Calculated properties

ordered Sr0.25Ca0.75Mg2 (P3m1, trigonal) was studied in r2SCAN (remark: doubtful: it includes the strain energy of another functional's geometry), where its mixing energy relative to CaMg2 and SrMg2 in the P63/mmc structure equals 3.314 meV atom⁻¹.